The (010) surface of CoNiGeSi in Pmc21 (11.6 Å film) was studied in DFT (LDA) (remark: doubtful: it includes the strain energy of another functional's geometry), where its surface energy equals 2.33 J m-2. the Cl1 H1 Li2(10-10) surface in R-3m, rhombohedral (thickness t = 4.8 Å) was studied in DFT-PBEsol, where its surface energy equals 0.37 J m-2. A (110)-oriented surface of gupeiite (Fe₃Si) (thickness t = 3.9 Å) was studied in DFT (LDA) (remark: doubtful: it includes the strain energy of another functional's geometry), where its surface energy equals 2.84 J m-2. Within PW91, the (110) surface of FePtGa2 in P4/mmm (4.2 Å film) (remark: doubtful: it includes the strain energy of another functional's geometry) is found to have a surface energy of 1.21 J m-2. Within PET-OMat-S (machine-learned potential), the Pt2Mo-type VNi₂(100) surface in Immm, orthorhombic (thickness t = 5.0 Å) is found to have a surface energy of 2.71 J m-2. Within WC, a (111)-oriented surface of awaruite (Ni₃Fe) (thickness t = 6.0 Å) (remark: doubtful: it includes the strain energy of another functional's geometry) is found to have a surface energy of 2.36 J m-2. the rutile TiO₂(110) surface (thickness t = 6.5 Å) was studied in PW91 (remark: doubtful: it includes the strain energy of another functional's geometry), where its surface energy equals 0.28 J m-2. In the lab, TiO2 (rutile, P42/mnm) shows a mean surface energy of 2.2 J/m² (anhydrous surface). The (110) surface of AgPb in Pm-3m (12.9 Å film) was studied in DFT-PBE, where its surface energy equals 0.39 J m-2.